Simulation summary

MACE-MPA-0 (machine-learned potential) run on Ge2Bi2SeTe4 (Cm, No. 8) finished: lowest optical phonon at the zone centre (negative if imaginary) = -61.45 cm⁻¹
MACE-MPA-0 (machine-learned potential) run on OsCaO2S (P4/mmm, No. 123) (remark: doubtful: it relaxed to a cell whose proportions differ from the given one's by over 8%) finished: lowest optical phonon at the zone centre (negative if imaginary) = -160.4 cm⁻¹
DFT-PBE run on elpasolite Cs2LiYCl6 (Fm-3m) finished: lowest optical phonon at the zone centre (negative if imaginary) = 40.38 cm⁻¹, mean electronic relative permittivity = 2.875
MACE-MPA-0 (machine-learned potential) run on TaVO4 (tantalum vanadium oxide) (P-42_1m, No. 113) finished: lowest optical phonon at the zone centre (negative if imaginary) = 120.5 cm⁻¹
GFN1-xTB (tight binding) run on InN (indium nitride) finished: lowest optical phonon at the zone centre (negative if imaginary) = 67.85 cm⁻¹
DFT-PBEsol run on rhombohedral antimony (R-3m, No. 166), -1% uniaxial strain parallel to [11-20] finished: lowest optical phonon at the zone centre (negative if imaginary) = 86.55 cm⁻¹
PBE+D3(BJ) run on HfTiTe4 (hafnium titanium telluride) (P-3m1, No. 164) finished: lowest optical phonon at the zone centre (negative if imaginary) = 30.87 cm⁻¹
GFN1-xTB (tight binding) run on SnSi5 (tin silicide) (P3m1, No. 156) finished: lowest optical phonon at the zone centre (negative if imaginary) = 51.42 cm⁻¹